Calculated properties

crystal  space group  method  result
MnNi2Rh  P4/mmm  r²SCAN  C11 226 GPa; C12 158 GPa; C13 140 GPa; C33 246 GPa; C44 130 GPa; C66 130 GPa
AsBePSi  Cc, #9  r²SCAN  C11 192 GPa; C12 24.3 GPa; C13 57.1 GPa; C22 192 GPa; C23 57.1 GPa; C33 164 GPa
CsLiFeS2  Cmme  r²SCAN  C11 66.0 GPa; C12 20.1 GPa; C13 16.0 GPa; C22 49.2 GPa; C23 15.5 GPa; C33 62.4 GPa
Li8Mn2O11Pa2  P1, #1  r2SCAN+U  C45 11.9 GPa; C46 -5.9 GPa; C56 -5.1 GPa
Cr2OSe  P21/m, #11  r²SCAN  C46 -1.1 GPa
Al2BaCu3  Cmcm, #63  r²SCAN  C11 113 GPa; C12 44.8 GPa; C13 40.4 GPa; C22 98.1 GPa; C23 55.2 GPa; C33 135 GPa
CoFeGa2  I4/mmm, #139  r²SCAN  C11 279 GPa; C12 84.1 GPa; C13 125 GPa; C33 185 GPa; C44 89.5 GPa; C66 84.7 GPa
MnS3Sn  Pnma, #62  r2SCAN+rVV10  C11 42.8 GPa; C12 28.5 GPa; C13 23.5 GPa; C22 115 GPa; C23 22.7 GPa; C33 49.0 GPa
CoIr3Ru  C2/m, #12  r²SCAN  C11 585 GPa; C12 192 GPa; C13 239 GPa; C22 600 GPa; C23 195 GPa; C33 492 GPa
CaPd4In6  I-42m  r²SCAN  C11 131 GPa; C12 57.0 GPa; C13 62.7 GPa; C33 145 GPa; C44 28.0 GPa; C66 22.0 GPa
Se4VZr2  C2/m, #12  r²SCAN  C44 58.0 GPa; C55 51.2 GPa; C66 47.0 GPa; C15 -16.1 GPa; C25 8.6 GPa; C35 14.2 GPa
Ba3MnO6Sb2  P-3m1, #164  r2SCAN+U  C11 152 GPa; C12 48.8 GPa; C13 31.2 GPa; C33 166 GPa; C44 37.8 GPa; C14 10.2 GPa
CuMgO4Pd  Imma, #74  r²SCAN  C44 59.9 GPa; C55 62.1 GPa; C66 23.6 GPa
Ba2Pt6GeSi  C2/m  r²SCAN  C11 169 GPa; C12 87.8 GPa; C13 89.6 GPa; C22 172 GPa; C23 89.4 GPa; C33 170 GPa
KYGeS4  P21  r2SCAN+rVV10  C44 9.9 GPa; C55 15.1 GPa; C66 17.9 GPa; C15 -9.5 GPa; C25 0.0 GPa; C35 0.6 GPa
AgSr2Zn  Amm2, #38  r²SCAN  C11 47.5 GPa; C12 23.6 GPa; C13 21.6 GPa; C22 37.0 GPa; C23 21.6 GPa; C33 34.2 GPa
AlNiZr2  P-1, #2  r²SCAN  C44 61.9 GPa; C55 48.4 GPa; C66 20.9 GPa; C14 23.3 GPa; C15 7.1 GPa; C16 1.2 GPa
As2BiLa6S3  C2/m, #12  r2SCAN+rVV10  C46 -11.2 GPa
MnTaTi  I4mm, #107  r²SCAN  C11 370 GPa; C12 92.0 GPa; C13 117 GPa; C33 310 GPa; C44 75.1 GPa; C66 43.4 GPa
Ru6TaY5  Immm, #71  r²SCAN  C11 215 GPa; C12 76.8 GPa; C13 117 GPa; C22 245 GPa; C23 79.7 GPa; C33 210 GPa
AgCoF6Ni  C2/c, #15  r2SCAN+U  C44 14.8 GPa; C55 13.8 GPa; C66 22.3 GPa; C15 2.4 GPa; C25 -8.6 GPa; C35 -1.7 GPa
In2S3TeZn  P2/m, #10  r2SCAN+rVV10  C46 -7.1 GPa
NbRu2Ir  P4/mmm  r²SCAN  C11 440 GPa; C12 241 GPa; C13 242 GPa; C33 423 GPa; C44 221 GPa; C66 212 GPa
CoO8P2Sn  P21/m, #11  r2SCAN+U  C44 48.2 GPa; C55 43.2 GPa; C66 33.7 GPa; C15 2.7 GPa; C25 0.6 GPa; C35 13.0 GPa
Si5Sr3  P-62m, #189  r²SCAN  C11 108 GPa; C12 25.5 GPa; C13 22.5 GPa; C33 90.2 GPa; C44 34.6 GPa
Bi2SbTe3Y6  C2/m, #12  r2SCAN+rVV10  C44 69.2 GPa; C55 29.9 GPa; C66 25.8 GPa; C15 19.4 GPa; C25 -10.0 GPa; C35 -7.9 GPa
CuGaTe4Zn2  I-42m, #121  r2SCAN+rVV10  C11 77.5 GPa; C12 43.5 GPa; C13 43.5 GPa; C33 77.6 GPa; C44 35.8 GPa; C66 36.1 GPa
La8SiZn2  C2/m, #12  r²SCAN  C11 58.4 GPa; C12 16.4 GPa; C13 29.3 GPa; C22 54.4 GPa; C23 31.4 GPa; C33 51.1 GPa
Ce2Cl2O11Te4  P-1, #2  r²SCAN  C11 75.9 GPa; C12 17.6 GPa; C13 25.9 GPa; C22 23.4 GPa; C23 15.7 GPa; C33 83.8 GPa
AgPd5Pt6  Immm, #71  r²SCAN  C11 269 GPa; C12 182 GPa; C13 210 GPa; C22 260 GPa; C23 177 GPa; C33 257 GPa
InPtTa6  Pm-3, #200  r²SCAN  C11 382 GPa; C12 123 GPa; C44 67.3 GPa
C2SY2  C2/c, #15  r²SCAN  C46 -10.0 GPa